hybrid DFT (HSE06) predicts that MgCdZn2Te4 [P3m1] has an energy of formation of -0.69 eV per atom.
DFT (PBEsol) predicts that TlLuTe2 [P63/mmc] has a lowest optical phonon at the zone centre (negative if imaginary) of 29.42 cm⁻¹.
r2SCAN+rVV10 predicts that C14H24Si2 [C2/m] (pressure: 0.5 GPa) (remark: doubtful) has a hole mass (harmonic mean over directions) of 2.475 m_e.
DFT (r2SCAN) gives Mg3PdGa2Al3 [P-62m] a calculated band gap of 0.00 eV.